Computed values

r2SCAN gives cubic InTi$_{7}$N$_{2}$ in #225 a Poisson's ratio (Voigt–Reuss–Hill average) of 0.324, an isotropic aggregate V$_{P}$ of 6.872 km s⁻¹, an aggregate shear-wave velocity V$_{S}$ of 3.507 km s⁻¹ and a Debye temperature Θ$_{D}$ from the average sound velocity of 479.5 K.
PBEsol gives Cs3H2F in I4/mmm a Poisson's ratio (Voigt–Reuss–Hill average) of 0.246, an isotropic aggregate V$_{P}$ of 2.518 km s⁻¹, an aggregate shear-wave velocity V$_{S}$ of 1.462 km s⁻¹ and a Debye temperature Θ$_{D}$ from the average sound velocity of 157.6 K.
LDA predicts that tetragonal Cu$_{2}$Cs$_{3}$I in #123 (fixed Cs$_{3}$Au$_{2}$I cell) has a Poisson's ratio (Voigt–Reuss–Hill average) of 0.291, an isotropic aggregate V$_{P}$ of 2.367 km s⁻¹, an aggregate shear-wave velocity V$_{S}$ of 1.285 km s⁻¹ and a Debye temperature Θ$_{D}$ from the average sound velocity of 129.6 K.
PBEsol+U+D3(BJ) gives elpasolite cesium sodium scandium chloride a Poisson's ratio (Voigt–Reuss–Hill average) of 0.258, an isotropic aggregate V$_{P}$ of 3.739 km s⁻¹, an aggregate shear-wave velocity V$_{S}$ of 2.136 km s⁻¹ and a Debye temperature Θ$_{D}$ from the average sound velocity of 236.0 K.
SOGGA gives cubic PbRuLa$_{3}$ in #221 a Poisson's ratio (Voigt–Reuss–Hill average) of 0.294, an isotropic aggregate V$_{P}$ of 3.503 km s⁻¹, an aggregate shear-wave velocity V$_{S}$ of 1.893 km s⁻¹ and a Debye temperature Θ$_{D}$ from the average sound velocity of 200.6 K.
WC predicts that HfNbF6 in Fm-3m has a Poisson's ratio (Voigt–Reuss–Hill average) of 0.378.
r2SCAN gives tetragonal RuBa$_{2}$N$_{2}$ in #139 a Poisson's ratio (Voigt–Reuss–Hill average) of 0.315, an isotropic aggregate V$_{P}$ of 4.024 km s⁻¹, an aggregate shear-wave velocity V$_{S}$ of 2.090 km s⁻¹ and a Debye temperature Θ$_{D}$ from the average sound velocity of 246.1 K.
r2SCAN predicts that cubic inverse perovskite Ca$_{3}$GeO has a Poisson's ratio (Voigt–Reuss–Hill average) of 0.166, an isotropic aggregate V$_{P}$ of 6.452 km s⁻¹, an aggregate shear-wave velocity V$_{S}$ of 4.084 km s⁻¹ and a Debye temperature Θ$_{D}$ from the average sound velocity of 486.2 K.
SG4 predicts that cubic VTlN$_{2}$ in #227 has a Poisson's ratio (Voigt–Reuss–Hill average) of 0.405, an isotropic aggregate V$_{P}$ of 4.647 km s⁻¹, an aggregate shear-wave velocity V$_{S}$ of 1.857 km s⁻¹ and a Debye temperature Θ$_{D}$ from the average sound velocity of 242.9 K.
LDA predicts that cubic CoBa$_{4}$ in #221 has a Poisson's ratio (Voigt–Reuss–Hill average) of 0.353, an isotropic aggregate V$_{P}$ of 2.533 km s⁻¹, an aggregate shear-wave velocity V$_{S}$ of 1.206 km s⁻¹ and a Debye temperature Θ$_{D}$ from the average sound velocity of 120.3 K.
r2SCAN predicts that orthorhombic Pt$_{7}$Ni$_{2}$ in #69 (remark: doubtful) has a Poisson's ratio (Voigt–Reuss–Hill average) of 0.388, an isotropic aggregate V$_{P}$ of 4.190 km s⁻¹, an aggregate shear-wave velocity V$_{S}$ of 1.792 km s⁻¹ and a Debye temperature Θ$_{D}$ from the average sound velocity of 247.7 K.
SevenNet-l3i5 (machine-learned potential) predicts that rhombohedral HfIn$_{2}$MgO$_{6}$ in #148 has a Poisson's ratio (Voigt–Reuss–Hill average) of 0.281, an isotropic aggregate V$_{P}$ of 5.595 km s⁻¹, an aggregate shear-wave velocity V$_{S}$ of 3.086 km s⁻¹ and a Debye temperature Θ$_{D}$ from the average sound velocity of 437.4 K.
PBEsol predicts that cubic TaRb$_{2}$Br$_{6}$ in #225 (fixed Cs$_{2}$TaBr$_{6}$ cell) has a Poisson's ratio (Voigt–Reuss–Hill average) of 0.248, an isotropic aggregate V$_{P}$ of 1.842 km s⁻¹, an aggregate shear-wave velocity V$_{S}$ of 1.066 km s⁻¹ and a Debye temperature Θ$_{D}$ from the average sound velocity of 109.3 K.
BEEF-vdW gives cubic RuFeNb$_{6}$ in #200 a Poisson's ratio (Voigt–Reuss–Hill average) of 0.338, an isotropic aggregate V$_{P}$ of 5.772 km s⁻¹, an aggregate shear-wave velocity V$_{S}$ of 2.855 km s⁻¹ and a Debye temperature Θ$_{D}$ from the average sound velocity of 372.6 K.
PBEsol gives tetragonal SnGeO$_{4}$ in #82 (remark: doubtful: two programs disagree under PBEsol) a Poisson's ratio (Voigt–Reuss–Hill average) of 0.291.
PBEsol+D3 predicts that cubic HgMgRb$_{2}$F$_{6}$ in #225 has a Poisson's ratio (Voigt–Reuss–Hill average) of 0.325, an isotropic aggregate V$_{P}$ of 4.301 km s⁻¹, an aggregate shear-wave velocity V$_{S}$ of 2.189 km s⁻¹ and a Debye temperature Θ$_{D}$ from the average sound velocity of 292.2 K.